Computed values

DD-r²SCAN predicts that the Ti_Hf–Vac_O center in polar orthorhombic hafnia (space group No. 29) (in its lowest form at each charge) (remark: the supercell may bias an open shell's anisotropy; not checked against measurements) has a lowest principal value of the force dipole tensor at defect charge q = -1, Fermi level at the top of the valence band (positive when it dilates the crystal) of -5.4 eV, a median eigenvalue of Pij for q = -1 and EF = Ev (positive = lattice expansion) of -4.5 eV and a P_max(q = -1, EF = E_VBM), largest eigenvalue of the elastic dipole tensor (positive = expansion) of -0.2 eV.
HSE06 hybrid DFT gives an adatom of Pd on free-standing monolayer 1T-SnS2 a stable defect charge q (EF = midgap) of 0.00 e, an upper limit of the stable charge-state range of 2 e and a q_min (stable charge states) of 0.00 e.
r²SCAN+rVV10 gives a metal–ferroelectric–metal stack (P4mm BaTiO3 (001) film, RuAl (001) electrodes with Ru termination, short-circuited) (17 cation planes thick, ending in TiO2, CsCl-type RuAl strained to fit the film, abrupt single-domain model) (remark: the same calculation in HSE06 missed its lab check; the electrode is strained by up to 5.9%; carriers spilled into the film in r2SCAN+rVV10, so barriers and fields reflect a pinned band edge, not the interface) an n-type Schottky barrier with polarisation pointing away from the interface of 0.60 eV, an electron SBH at the interface on the head side of the polarization vector of -0.07 eV, a depth of the valence-band maximum below the electrode Fermi level (P away from the interface) of 1.61 eV and an EF − EV at the interface that the polarisation points towards of 2.28 eV.
LAK on r²SCAN geometries predicts that an O atom (bonded to 1 In, 2 Ga and 1 Zn at 1.85 to 2.44 Å) in amorphous In-Ga-Zn-O (In:Ga:Zn = 1:2:1) (defect-free, quenched sample 1) (remark: such values missed their lab check; a learned potential made the glass; the sign means little, as η is near 1) has a ¹⁷O quadrupole coupling C_Q (eQV_zz/h) of -3.10 MHz.